DFT results

alpha-silver metavanadate / r2SCAN / elastic stiffness constant C11 49.7 GPa / elastic stiffness constant C12 33.6 GPa / elastic stiffness constant C13 46.6 GPa / elastic stiffness constant C22 38.4 GPa / elastic stiffness constant C23 34.3 GPa / elastic stiffness constant C33 110 GPa
CuPt3O6 (Cmmm) / r2SCAN+U / nearest-neighbour Pt–O distance 1.96 Å / nearest-neighbour Cu–O distance 2.15 Å
Li3Gd(BO3)2 (P21/c) / r2SCAN / shear elastic modulus 43.3 GPa / elastic modulus (E) 111 GPa / lateral contraction ratio ν 0.28 / ρ_calc 3.92 g/cc / bulk modulus under hydrostatic loading 84.6 GPa / universal elastic anisotropy index 0.38
GaIF (P-1) / r2SCAN+rVV10 / nearest-neighbour Ga–F distance 1.95 Å / nearest-neighbour Ga–I distance 2.47 Å
Y5MgRu4 (P4/mmm) / r2SCAN / N(E_F) 0.57 per eV per atom
Th(HPO3)2 (P-3m1) / HSE06 / theoretical direct band gap 6.99 eV / theoretical E_g (with SOC) 6.99 eV / theoretical direct gap E_g,dir with spin-orbit coupling included 6.99 eV
CsAgP2O6 (P21/c) / r2SCAN / density-of-states mass of conduction electrons 0.54 m0 / effective DOS N_c (T = 300 K) 9.9e+18 cm^-3 / energy of the next conduction band above the lowest one 0.57 eV / m_h* 22 m0 / m*_DOS,h 12 m0 / effective valence band density of states (300 K) 1.1e+21 cm^-3
Ni6Al3Si (P21/m) / r2SCAN / resistivity–mean free path product along the worst axis 14.6 ×10⁻¹⁶ Ω m²
Ag8As (I4/mmm) / r2SCAN / average net Bader charge per Ag atom 0.04 e / average net Bader charge per As atom -0.33 e
Ca2Cu2Zn (Immm) / r2SCAN / CIELAB lightness L* 87 / CIELAB red-green coordinate a* -2 / CIE b* 9 / CIELAB chroma C* 9
TlYI4 (C2/m) / r2SCAN+rVV10 / hole effective mass at 14 degrees from the crystallographic c direction 0.35 m0 / m*_h,b 1.4 m0 / hole effective mass at 14° from the normal to the bc plane 1.6 m0
Eu2Pt2O7 (Fd-3m) / r2SCAN / mean Bader atomic volume of europium 14.5 Å3 / mean Bader atomic volume of platinum 13.1 Å3 / mean Bader atomic volume of oxygen 11.7 Å3
Cr3SnN (P-4m2) / r2SCAN / 3d-projected electron count per Cr site in the occupied bands 4.9 / Cr 3d-band center vs. E_F (occupied states) -2.40 eV / 5s-projected electron count per Sn site in the occupied bands 1.4 / Sn 5s-band center vs. E_F (occupied states) -8.64 eV / 5p-projected electron count per Sn site in the occupied bands 3.1 / Sn 5p-band center vs. E_F (occupied states) -3.66 eV
Hf2Te3 (R-3) / r2SCAN+rVV10 / mean Bader atomic volume of hafnium 15.6 Å3 / mean Bader atomic volume of tellurium 35.6 Å3
SrEuMgWO6 (F-43m) / r2SCAN+U / mean Eu spin magnetic moment including the spin polarization it induces 6.99 μB
Ti4WRh3 (P4/mmm) / r2SCAN / average net Bader charge per Ti atom 1.38 e / average net Bader charge per W atom -1.22 e / average net Bader charge per Rh atom -1.43 e
Sc3RhC4 (C2/m) / r2SCAN / main component V_zz of the EFG tensor at Rh 1.84 ×10²¹ V/m² / η_Q(Rh) 0.13
LaAgF4 (P4/mmm) / HSE06 / theoretical band-gap energy 4.83 eV
Ba2ZnMoN4 (Pmmn) / r2SCAN / average net Bader charge per Ba atom 1.44 e / average net Bader charge per Zn atom 1.07 e / average net Bader charge per Mo atom 2.12 e / average net Bader charge per N atom -1.51 e
Sc3Sb2S (P-3m1) / r2SCAN / plasma frequency ω_p 3.24 eV / rms Fermi velocity ⟨v_F²⟩^(1/2) 5.34 ×10⁵ m/s / figure of merit ρ_0λ 25.5 ×10⁻¹⁶ Ω m² / smallest principal plasma frequency 2.18 eV / largest principal value of ω_p 3.65 eV / resistivity × MFP along the best axis 20.2 ×10⁻¹⁶ Ω m²
MnGeOTe (P21/m) / r2SCAN / E_above_hull 256 meV/atom / energy of cohesion 3.81 eV/atom / ρ_calc 5.88 g/cc / formation energy with SOC -0.750 eV/atom
Sr2Pt6Ge3 (P-62m) / r2SCAN / theoretical band-gap energy 0.00 eV
La2Au4Sn3Ge (P-4m2), 119Sn Mössbauer spectrum / r2SCAN / ⟨δ⟩ relative to CaSnO3 or SnO2 1.80 mm/s
EuGaAl3 (I4mm) / r2SCAN / cell volume per atom 20.4 Å^3/atom